{"compound": "Hf2GaTe", "space_group": "No. 63", "method": "r2SCAN+rVV10", "V/N [Å^3/atom]": 21.5}
{"compound": "LaAg7Zn5", "space_group": "No. 44", "method": "DFT (r2SCAN)", "real part of the dielectric function at 633 nm": -17, "optical dielectric constant (imaginary part, 633 nm)": 13}
{"compound": "Y2Pd4CuP3", "space_group": "No. 115", "method": "DFT (r2SCAN)", "interband imaginary permittivity ε″ at 3 eV": 11, "interband imaginary permittivity ε″ at 5 eV": 6.3}
{"compound": "Ca2AgAu4Ge3", "space_group": "No. 115", "method": "DFT (r2SCAN)", "number of 4p electrons per germanium atom in filled states": 3.4, "barycentre of the filled part of the Ge 4p band referenced to the Fermi energy [eV]": -3.31}